DFT results

Crystal & System & Theory & Remark & Core-level shift of N 1s, referenced to N bonded to 2 C and Hf in isolated HfCp(NMe2)3, mean of 3 such atoms [eV] \\
\hline
bare Si(100) in the p(2×2) buckled-dimer reconstruction & N atom (in C9H17HfN2; bonded to 2 C and Hf, and to Si of the surface) of the adsorbed product of the step HfCp(NMe2)3 → Hf(C5H5)(NMe2)2* + NMe2*, coverage 0.85 per nm² & HSE06 ΔSCF on r2SCAN+rVV10 geometries & not checked against measurements; the product may have lower forms & 1.64 \\